Calculated properties

Sb4O7 [#2] / r²SCAN+D3(BJ)-ATM / mh* (harmonic average over directions): 1.740 m₀
GeSnS2Se2 [#8] / r²SCAN+D3(BJ) / mh* (harmonic average over directions): 0.546 m₀
Li7O2Cl3 [#139] / PBEsol (remark: doubtful) / mh* (harmonic average over directions): 1.567 m₀
CdBeSe2 [#31] / LDA (remark: doubtful) / mh* (harmonic average over directions): 0.712 m₀
BiCa2NaO [#123] / r2SCAN / mh* (harmonic average over directions): 0.158 m₀
Cd3BeTeS3 [#160] / r2SCAN (remark: doubtful) / mh* (harmonic average over directions): 0.490 m₀
ZrSnSi2O7 [#5] / LAK (remark: doubtful) / mh* (harmonic average over directions): 2.023 m₀
magnesium gallium selenide (MgGa2Se4) [#111] / PBEsol (remark: doubtful) / mh* (harmonic average over directions): 0.809 m₀
SiGe3S4Se4 [#44] / rVV10 (remark: doubtful) / mh* (harmonic average over directions): 0.939 m₀
Cs2Ag2HfSe2S2 [C2] / rSCAN / mh* (harmonic average over directions): 0.869 m₀
RbNaI2O6 [Pm] / r2SCAN / mh* (harmonic average over directions): 0.612 m₀
RbCdIrBr4Cl2 [C2] / HISS (remark: doubtful) / mh* (harmonic average over directions): 2.264 m₀
VH4O2BrCl [#8] / PBEsol+SOC (remark: not the ground state) / mh* (harmonic average over directions): 3.378 m₀ / largest single-site spin moment (m_max): 2.607 μ_B / maximum absolute local orbital moment: 0.024 μ_B
In3GaTe4I4 [P1] / r²SCAN+D3(BJ) / mh* (harmonic average over directions): 0.456 m₀ / G_Hill: 7.62 GPa / VRH Young's modulus: 19.34 GPa / highest Γ-point phonon frequency of the simulation cell: 235.2 1/cm / alloy formation enthalpy from the C2/m parent compounds InTeI and GaTeI: 3.713 meV atom⁻¹ / Hill-averaged Poisson ratio: 0.270
ordered Hg0.5Zn0.5S [#33] / r2SCAN / mh* (harmonic average over directions): 0.310 m₀
barium hexafluorogermanate (BaGeF6) [#148] / LDA (remark: doubtful) / mh* (harmonic average over directions): 6.237 m₀